optB88-vdW//rev-vdW-DF2 gives CH3 adsorbed on Al/Sc-terminated Al3Sc(111) precovered with 8.6 CH3 per nm² (1.16 nm² cell) (remark: the same calculation in rev-vdW-DF2 missed its lab check on clean surfaces) an adsorption energy (negative if bound) of -1.42 eV and a change in adsorption energy from the clean surface (positive if weaker) of 0.72 eV.
r2SCAN+rVV10 gives aniline adsorbed on AlN(0001), with three F for every four top Al atoms (adsorbed as the whole molecule, 1.00 per square nanometre) (remark: not checked against measurements; the slab has an unscreened polarization field; a bond of the surface opens) an adsorption energy (negative if bound) of -3.61 eV.
r2SCAN+rVV10//rev-vdW-DF2 gives adsorbed SiH$_4$ on Si-terminated NbSi$_2$(10$\bar{1}$2) carrying 5.2 pre-adsorbed I per nm² (A = 1.53 nm²) (remark: the same calculation in rev-vdW-DF2 missed its lab check on clean surfaces; the layer rearranges into a higher form than its reference, and a lower one may exist) an adsorption energy (negative if bound) of -0.37 eV.
rev-vdW-DF2//r2SCAN+rVV10 gives W(NtBu)2(NMe2)2 adsorbed on chlorinated rutile TiO2(110), with 2.6 terminal Cl and 2.6 bridging Cl per nm² (adsorbed as the whole molecule, 0.44 per square nanometre) (remark: not checked against measurements; its spin isn't that in which it was relaxed; the gap nearly closes, so it's sensitive to the cell and method; depends on the slab's thickness) an adsorption energy (negative if bound) of -1.17 eV.
RPBE//rev-vdW-DF2 predicts that MoO$_2$Cl$_2$ adsorbed on Mo(321) with an B precoverage of 16.2 nm⁻² (A = 1.11 nm²) (remark: the same calculation in rev-vdW-DF2 missed its lab check on clean surfaces; it may split as it lands; the search may have missed a lower arrangement of the layer) has an adsorption energy (negative if bound) of -1.89 eV.
HSE06-D3//r2SCAN+rVV10 predicts that atomic N adsorbed on bare InAs(110) (coverage 0.64 per nm²) (remark: the same calculation in r2SCAN+rVV10 missed its lab check; a bond of the surface opens) has an adsorption energy (negative if bound) of -2.64 eV and an adsorption energy (against half a free N2 molecule) of 2.26 eV.
rev-vdW-DF2//r2SCAN+rVV10 predicts that ZrCl$_4$ adsorbed on the (10$\bar{1}$0) face of β-Si$_3$N$_4$ carrying 4.5 × 10¹⁴ cm⁻² NH$_2$ and 4.5 × 10¹⁴ cm⁻² NH (adsorbed as the whole molecule, 0.76 per square nanometre) (remark: not checked against measurements) has an adsorption energy (negative if bound) of -1.88 eV.
optB88-vdW//rev-vdW-DF2 predicts that SiH$_3$N(CH$_3$)$_2$ adsorbed on the Ni/Si-terminated (111) surface of NiSi at an acetylacetonate precoverage of 1.9 nm⁻² (1.54 nm² cell, acac: acetylacetonate) (remark: the same calculation in rev-vdW-DF2 missed its lab check on clean surfaces; an adsorbed state may be short-lived) has an adsorption energy (negative if bound) of -0.63 eV.